{"formula": "amorphous In-Ga oxide (In:Ga = 3:1)", "case": "O atom (bonded to 4 In; 2.64 Å from the defect) at interstitial H (charge -1; as H on metal; nearest metals In at 1.8 Å, In at 1.9 Å, In at 3.0 Å, In at 3.1 Å and In at 3.1 Å)", "xc": "HSE06 on r2SCAN geometries", "remark": "such values missed their lab check; a learned potential made the glass; usually not the lowest form at this charge", "¹⁷O quadrupolar coupling constant C_Q [MHz]": -2.59}
{"formula": "amorphous In-Zn-O with In:Zn = 2:1", "case": "O atom (bonded to 3 In and 1 Zn; 3.96 Å from the defect) at interstitial H (charge -1; as a hydroxyl; nearest metals Zn at 2.4 Å, Zn at 2.5 Å, In at 2.7 Å, In at 2.8 Å and In at 3.0 Å)", "xc": "HSE06 on r2SCAN geometries", "remark": "such values missed their lab check; a learned potential made the glass; metals trap two of the electrons, and in HSE06 such forms are almost never as stable as charge +1; includes a lasting rearrangement of the glass; the sign means little, as η is near 1", "¹⁷O quadrupolar coupling constant C_Q [MHz]": -3.62}
{"formula": "amorphous In-Ga-Zn oxide (In:Ga:Zn = 10:1:1)", "case": "O atom (bonded to 2 In and 1 Ga; to 3 In and 1 Ga without the defect; 1.68 Å from the defect) at interstitial H (charge -1; as a hydroxyl; nearest metals In at 2.4 Å, In at 2.5 Å, In at 2.7 Å, In at 2.9 Å and Ga at 3.2 Å)", "xc": "LAK on r2SCAN geometries", "remark": "such values missed their lab check; a learned potential made the glass; it may ionize in a larger cell; metals trap two of the electrons, and in HSE06 such forms are almost never as stable as charge +1; includes a lasting rearrangement of the glass", "¹⁷O quadrupolar coupling constant C_Q [MHz]": 4.17}
{"formula": "amorphous In-Ga-Zn-O (In:Ga:Zn = 1:3:6)", "case": "O atom (bonded to 4 Zn at 1.93 to 2.00 Å), sample 6, generated by quenching, no defect introduced", "xc": "r2SCAN with semicore states", "remark": "such values missed their lab check; a learned potential made the glass", "¹⁷O quadrupolar coupling constant C_Q [MHz]": -2.67}
{"formula": "amorphous Ga-Zn oxide (Ga:Zn = 1:2)", "case": "O atom (bonded to 1 Ga and 3 Zn; 3.58 Å from the defect) at an O vacancy holding one H (charge -1; as H on metal; the missing O was bonded to 4 Zn; nearest metals Zn at 1.7 Å, Zn at 2.0 Å, Zn at 2.3 Å, Zn at 2.7 Å and Zn at 3.3 Å)", "xc": "r2SCAN", "remark": "such values missed their lab check; a learned potential made the glass; it may ionize in a larger cell; metals trap two of the electrons, and in HSE06 such forms are almost never as stable as charge +1; includes a lasting rearrangement of the glass", "¹⁷O quadrupolar coupling constant C_Q [MHz]": 1.93, "EFG tensor asymmetry": 0.19}
{"formula": "amorphous In-Ga oxide (In:Ga = 2:1)", "case": "O atom (bonded to 1 In and 2 Ga; 3.67 Å from the defect) at interstitial H (charge -1; as H on metal; nearest metals In at 1.9 Å, In at 2.3 Å, Ga at 3.0 Å, Ga at 3.1 Å and In at 3.2 Å)", "xc": "r2SCAN", "remark": "such values missed their lab check; a learned potential made the glass; usually not the lowest form at this charge", "¹⁷O quadrupolar coupling constant C_Q [MHz]": 5.18, "EFG tensor asymmetry": 0.32}
{"formula": "amorphous In-Ga oxide (In:Ga = 1:2)", "case": "O atom (bonded to 3 Ga; 3.97 Å from the defect) at an O vacancy holding two H (charge +2; as one H on metal and a hydroxyl; the missing O was bonded to 2 Ga; nearest metals Ga at 1.8 Å, Ga at 2.0 Å, Ga at 2.7 Å, In at 3.3 Å and In at 3.5 Å)", "xc": "r2SCAN", "remark": "such values missed their lab check; a learned potential made the glass", "¹⁷O quadrupolar coupling constant C_Q [MHz]": 5.79, "EFG tensor asymmetry": 0.63}
{"formula": "amorphous In-Zn-O with In:Zn = 5:1", "case": "O atom (bonded to 3 In and 1 Zn; to 4 In without the defect; 2.80 Å from the defect) at an O vacancy (charge +2; the missing O was bonded to 1 In and 2 Zn; nearest metals In at 2.2 Å, Zn at 2.3 Å, Zn at 2.5 Å, In at 3.2 Å and In at 3.7 Å)", "xc": "HSE06 on r2SCAN geometries", "remark": "such values missed their lab check; a learned potential made the glass; the sign means little, as η is near 1", "¹⁷O quadrupolar coupling constant C_Q [MHz]": 3.10}
{"formula": "amorphous In-Ga-Zn-O (In:Ga:Zn = 2:1:3)", "case": "O atom (bonded to 2 In and 1 Zn at 1.97 to 2.13 Å), sample 6, generated by quenching, no defect introduced", "xc": "r2SCAN with semicore states", "remark": "such values missed their lab check; a learned potential made the glass", "¹⁷O quadrupolar coupling constant C_Q [MHz]": 5.70}
{"formula": "non-crystalline In₂O₃", "case": "O atom (neighbours In at 2.11 Å (which has 6 O), In at 2.21 Å (5 O), In at 2.29 Å (5 O), In at 2.38 Å (4 O); 2.97 Å from the defect) at an O vacancy holding one H (charge -1; as H on metal; the missing O was bonded to 4 In; nearest metals In at 1.9 Å, In at 2.2 Å, In at 2.4 Å, In at 2.4 Å and In at 3.4 Å)", "xc": "r2SCAN", "remark": "such values missed their lab check; a learned potential made the glass; it may ionize in a larger cell; metals trap two of the electrons, and in HSE06 such forms are almost never as stable as charge +1; includes a lasting rearrangement of the glass", "¹⁷O quadrupolar coupling constant C_Q [MHz]": 1.95, "EFG tensor asymmetry": 0.40}
{"formula": "amorphous Ga-Zn-O with Ga:Zn = 1:1", "case": "O atom (neighbours Ga at 1.87 Å (which has 4 O), Ga at 1.93 Å (4 O), Zn at 1.97 Å (3 O), Ga at 2.19 Å (5 O); 3.08 Å from the defect) at interstitial H (charge -1; as H on metal; nearest metals Zn at 1.6 Å, Zn at 2.2 Å, Zn at 2.4 Å, Zn at 2.8 Å and Ga at 2.8 Å)", "xc": "HSE06 on r2SCAN geometries", "remark": "such values missed their lab check; a learned potential made the glass; usually not the lowest form at this charge; includes a lasting rearrangement of the glass", "¹⁷O quadrupolar coupling constant C_Q [MHz]": 2.82, "EFG tensor asymmetry": 0.68}
{"formula": "amorphous In-Ga-Zn-O (In:Ga:Zn = 1:4:1)", "case": "O atom (bonded to 1 In and 2 Ga; 2.90 Å from the defect) at an O vacancy (charge +2; the missing O was bonded to 3 Ga; nearest metals Ga at 1.6 Å, Ga at 2.3 Å, Ga at 3.0 Å, Ga at 3.2 Å and Ga at 3.3 Å)", "xc": "HSE06 on r2SCAN geometries", "remark": "such values missed their lab check; a learned potential made the glass; includes a lasting rearrangement of the glass", "¹⁷O quadrupolar coupling constant C_Q [MHz]": 4.86}
{"formula": "amorphous In-Ga-Zn oxide (In:Ga:Zn = 3:2:1)", "case": "O atom (bonded to 3 Ga; 3.82 Å from the defect) at interstitial H (charge -1; as H on metal; nearest metals Zn at 1.7 Å, In at 1.8 Å, In at 2.6 Å, In at 3.3 Å and Ga at 3.7 Å)", "xc": "r2SCAN", "remark": "such values missed their lab check; a learned potential made the glass; usually not the lowest form at this charge", "¹⁷O quadrupolar coupling constant C_Q [MHz]": 5.74, "EFG tensor asymmetry": 0.27}
{"formula": "amorphous In-Zn-O with In:Zn = 1:2", "case": "O atom (bonded to 3 In and 1 Zn at 1.94 to 2.47 Å), sample 7, generated by quenching, no defect introduced", "xc": "LAK on r2SCAN geometries", "remark": "such values missed their lab check; a learned potential made the glass", "¹⁷O quadrupolar coupling constant C_Q [MHz]": 2.64}
{"formula": "amorphous In-Ga-O with In:Ga = 1:1", "case": "O atom (bonded to 1 In and 2 Ga; 3.38 Å from the defect) at interstitial H (charge -1; as H on metal; nearest metals Ga at 1.8 Å, In at 2.1 Å, In at 2.3 Å, In at 3.0 Å and Ga at 3.3 Å)", "xc": "LAK on r2SCAN geometries", "remark": "such values missed their lab check; a learned potential made the glass; usually not the lowest form at this charge", "¹⁷O quadrupolar coupling constant C_Q [MHz]": 2.85}
{"formula": "amorphous Ga-Zn-O with Ga:Zn = 1:5", "case": "O atom (bonded to 1 Ga and 3 Zn; 2.80 Å from the defect) at an O vacancy holding two H (charge +2; as one H on metal and a hydroxyl; the missing O was bonded to 1 Ga and 3 Zn; nearest metals Ga at 1.7 Å, Zn at 2.1 Å, Zn at 2.1 Å, Zn at 2.3 Å and Zn at 3.4 Å)", "xc": "r2SCAN", "remark": "such values missed their lab check; a learned potential made the glass", "¹⁷O quadrupolar coupling constant C_Q [MHz]": 1.98, "EFG tensor asymmetry": 0.56}
{"formula": "amorphous In-Ga-Zn-O (In:Ga:Zn = 3:1:1)", "case": "O atom (bonded to 3 In and 1 Ga; 3.24 Å from the defect) at an O vacancy holding one H (charge +1; as H on metal; the missing O was bonded to 4 In; nearest metals In at 2.1 Å, In at 2.2 Å, In at 2.6 Å, In at 2.6 Å and In at 3.7 Å)", "xc": "r2SCAN", "remark": "such values missed their lab check; a learned potential made the glass; the sign means little, as η is near 1", "¹⁷O quadrupolar coupling constant C_Q [MHz]": -1.77, "EFG tensor asymmetry": 0.91}
{"formula": "amorphous In-Ga-O with In:Ga = 1:5", "case": "O atom (bonded to 3 Ga at 1.82 to 2.08 Å), sample 6, generated by quenching, no defect introduced", "xc": "r2SCAN with semicore states", "remark": "such values missed their lab check; a learned potential made the glass", "¹⁷O quadrupolar coupling constant C_Q [MHz]": 6.41}
{"formula": "amorphous Ga-Zn oxide (Ga:Zn = 2:1)", "case": "O atom (bonded to 3 Ga; 3.36 Å from the defect) at interstitial H (charge -1; as H on metal; nearest metals Ga at 1.6 Å, Ga at 2.5 Å, Ga at 2.9 Å, Ga at 3.0 Å and Ga at 3.2 Å)", "xc": "r2SCAN", "remark": "such values missed their lab check; a learned potential made the glass; usually not the lowest form at this charge", "¹⁷O quadrupolar coupling constant C_Q [MHz]": 6.09, "EFG tensor asymmetry": 0.33}
{"formula": "amorphous In-Ga-Zn oxide (In:Ga:Zn = 4:1:1)", "case": "O atom (bonded to 3 In and 1 Ga; 2.84 Å from the defect) at an O vacancy holding one H (charge -1; as H on metal; the missing O was bonded to 3 In; nearest metals In at 1.4 Å, In at 2.2 Å, In at 2.6 Å, In at 3.6 Å and Ga at 3.8 Å)", "xc": "HSE06 on r2SCAN geometries", "remark": "such values missed their lab check; a learned potential made the glass; metals trap two of the electrons, and in HSE06 such forms are almost never as stable as charge +1; includes a lasting rearrangement of the glass", "¹⁷O quadrupolar coupling constant C_Q [MHz]": 2.39}
{"formula": "amorphous Ga-Zn-O with Ga:Zn = 5:1", "case": "O atom (bonded to 3 Ga; 2.85 Å from the defect) at an O vacancy (charge 0; the missing O was bonded to 3 Ga; nearest metals Ga at 1.5 Å, Ga at 1.5 Å, Ga at 2.0 Å, Ga at 3.2 Å and Zn at 3.3 Å)", "xc": "r2SCAN", "remark": "such values missed their lab check; a learned potential made the glass", "¹⁷O quadrupolar coupling constant C_Q [MHz]": 6.10, "EFG tensor asymmetry": 0.52}
{"formula": "amorphous In-Zn-O with In:Zn = 1:5", "case": "O atom (bonded to 2 In and 2 Zn; 3.66 Å from the defect) at interstitial H (charge -1; as a hydroxyl; nearest metals Zn at 2.3 Å, Zn at 2.3 Å, Zn at 2.6 Å, In at 2.6 Å and In at 2.6 Å)", "xc": "LAK on r2SCAN geometries", "remark": "such values missed their lab check; a learned potential made the glass; metals trap two of the electrons, and in HSE06 such forms are almost never as stable as charge +1; the sign means little, as η is near 1", "¹⁷O quadrupolar coupling constant C_Q [MHz]": -3.23}
{"formula": "non-crystalline Ga₂O₃", "case": "O atom (bonded to 3 Ga; 2.90 Å from the defect) at an O vacancy (charge 0; the missing O was bonded to 3 Ga; nearest metals Ga at 1.4 Å, Ga at 1.7 Å, Ga at 2.5 Å, Ga at 3.3 Å and Ga at 3.4 Å)", "xc": "LAK on r2SCAN geometries", "remark": "such values missed their lab check; a learned potential made the glass", "¹⁷O quadrupolar coupling constant C_Q [MHz]": 5.14}
{"formula": "non-crystalline InGaZnO₄", "case": "O atom (bonded to 1 In, 2 Ga and 1 Zn; to 2 Ga and 1 Zn without the defect; 3.10 Å from the defect) at an O vacancy with one H 2.3 Å away (charge -1; as H on metal; the missing O was bonded to 1 In and 2 Ga; the metals nearest to the vacant site are Ga at 1.5 Å, Zn at 1.6 Å, Zn at 2.3 Å, Ga at 2.5 Å and Ga at 3.0 Å)", "xc": "r2SCAN", "remark": "such values missed their lab check; a learned potential made the glass; metals trap two of the electrons, and in HSE06 such forms are almost never as stable as charge +1", "¹⁷O quadrupolar coupling constant C_Q [MHz]": 3.33, "EFG tensor asymmetry": 0.65}